Calculations on Ni₃PtGe₂Si₂ in Pm (+1% strain applied along the [010] axis) with r2SCAN yield a DOS within ~0.4 eV of E_F of 0.289 states/eV per atom, an energy relative to the unstrained structure of 0.630 meV atom⁻¹ and a uniaxial tensile stress (negative in compression) of 1.239 GPa. Calculations on VTi₂HfSi₈ in Pm with SCAN yield a DOS within ~0.4 eV of E_F of 0.371 states/eV per atom. With r2SCAN, we obtain for ZrWMo4N6 in P3m1 a DOS within ~0.4 eV of E_F of 0.406 states/eV per atom. With PBEsol, we obtain for AlNbTi₂C₂ in P3m1 (at p = 9 GPa) a DOS within ~0.4 eV of E_F of 0.318 states/eV per atom. With PBE, we obtain for Te2MoO9 in P4/mmm a DOS within ~0.4 eV of E_F of 0.184 states/eV per atom. Calculations on VHfN₂ in P4/mmm (NSP calculation) with PBEsol yield a DOS within ~0.4 eV of E_F of 0.748 states/eV per atom and an energy difference E − E_FM (reference initialized as FM) of 12.51 meV per V atom. Calculations on VNbN₂ in P-62m with LDA yield a DOS within ~0.4 eV of E_F of 0.183 states/eV per atom. Calculations on GaIn₆Sb₇ in R3m (+1.6% isotropic strain within the (0001) plane) with PBE (remark: doubtful) yield a DOS within ~0.4 eV of E_F of 0.066 states/eV per atom. With RPBE, we obtain for Ti₂Zr₃Si₃ in P6₃/mcm a DOS within ~0.4 eV of E_F of 0.624 states/eV per atom. Calculations on HfZrTa2S8 in P2/m (-2% uniaxial strain along [010]) with PBE+D3(BJ) yield a DOS within ~0.4 eV of E_F of 0.332 states/eV per atom, an energy relative to the unstrained structure of 4.044 meV atom⁻¹ and a uniaxial tensile stress (negative in compression) of -3.320 GPa. With PBEsol, we obtain for Ag3Co3Sn2 in R3m (spins ferromagnetic) a DOS within ~0.4 eV of E_F of 0.956 states/eV per atom, a spin polarization near E_F of -53.59 % and a maximum local spin moment of 1.310 μB. With LDA, we obtain for V₂Hf₃Se₁₀ in P-3m1 a DOS within ~0.4 eV of E_F of 0.454 states/eV per atom, a spin polarization near E_F of 46.59 % and a maximum local spin moment of 1.127 μB. Calculations on MoW₃Ge₃Si₅ in P4mm (+1.2% isotropic strain within the (001) plane) with PBE yield a DOS within ~0.4 eV of E_F of 0.160 states/eV per atom. Calculations on a sheet of CuO with PBEsol yield a DOS within ~0.4 eV of E_F of 0.455 states/eV per atom. With PBE, we obtain for Al₈NiLa₂ in P4/mmm a DOS within ~0.4 eV of E_F of 0.400 states/eV per atom. Calculations on Cr₃NbTa₄C₄ in Pm (under +3.6% shear between [001] and [010]) with rev-vdW-DF2 yield a DOS within ~0.4 eV of E_F of 0.569 states/eV per atom. With PBE, we obtain for TlFe₃Se₃ in P6₃/m (same cell size and shape as Fe₃TlTe₃) a DOS within ~0.4 eV of E_F of 0.600 states/eV per atom, a spin polarization near E_F of 33.88 % and a maximum local spin moment of 2.069 μB. With PBE, we obtain for Sr5Sb3O12 in P-1 (-1.6% uniaxial strain along [010]) a DOS within ~0.4 eV of E_F of 0.094 states/eV per atom, an energy relative to the unstrained structure of 1.603 meV atom⁻¹ and a uniaxial tensile stress (negative in compression) of -2.045 GPa. Calculations on CuCo2O4 in Fd-3m (+1.6% biaxial strain in the (001) plane) with PBE+U (remark: doubtful: the cells may be in different spin or electronic states, so their differences needn't come from the stated change) yield a DOS within ~0.4 eV of E_F of 0.312 states/eV per atom, a spin polarization near E_F of 35.09 % and a maximum local spin moment of 3.024 μB. With PBE+D3(BJ), we obtain for AlB₂As₃ in P-6m2 a DOS within ~0.4 eV of E_F of 0.260 states/eV per atom. Calculations on Mg₁₀GeBi in C2 (+2.4% biaxial strain in (001), no Poisson relaxation) with r2SCAN yield a DOS within ~0.4 eV of E_F of 0.420 states/eV per atom. With PBEsol, we obtain for Pd₄SiGe₃ in P2₁/m (at p = 6 GPa) a DOS within ~0.4 eV of E_F of 0.266 states/eV per atom. With rev-vdW-DF2, we obtain for SbB₇N₈ in Amm2 (same cell size and shape as AlB₇N₈) (remark: doubtful) a DOS within ~0.4 eV of E_F of 0.205 states/eV per atom. With r2SCAN, we obtain for Zr4W3N7 in C2/m a DOS within ~0.4 eV of E_F of 0.235 states/eV per atom. Calculations on cubic rhenium trioxide (Im-3 input geometry) with LDA yield a DOS within ~0.4 eV of E_F of 0.227 states/eV per atom and a ΔE (vs. Pm-3m phase) of -9.69 meV atom⁻¹. Calculations on InCuNi in P3m1 with PBEsol yield a DOS within ~0.4 eV of E_F of 0.505 states/eV per atom. Calculations on Ga₂Rh₅As in Pbam (+1% isotropic strain within the (100) plane) with PBE yield a DOS within ~0.4 eV of E_F of 0.539 states/eV per atom. With revPBE, we obtain for Hf5Nb3N8 in P2/m a DOS within ~0.4 eV of E_F of 0.315 states/eV per atom. With SCAN, we obtain for Os₄Al₁₃ in C2/m (+1.5% strain applied along the [100] axis) a DOS within ~0.4 eV of E_F of 0.232 states/eV per atom, an energy relative to the unstrained structure of 2.488 meV atom⁻¹ and a uniaxial tensile stress (negative in compression) of 3.467 GPa. With r2SCAN+rVV10, we obtain for Al₃B₃N₅P in P3m1 a DOS within ~0.4 eV of E_F of 0.059 states/eV per atom. Calculations on Ag2Tl2AsCl in Pmn21 (-1% uniaxial strain along [001]) with PBE yield a DOS within ~0.4 eV of E_F of 0.134 states/eV per atom, an energy relative to the unstrained structure of 0.099 meV atom⁻¹ and a uniaxial tensile stress (negative in compression) of -0.210 GPa. With WC, we obtain for CsKWF6 in P42/mmc (remark: doubtful) a DOS within ~0.4 eV of E_F of 0.848 states/eV per atom.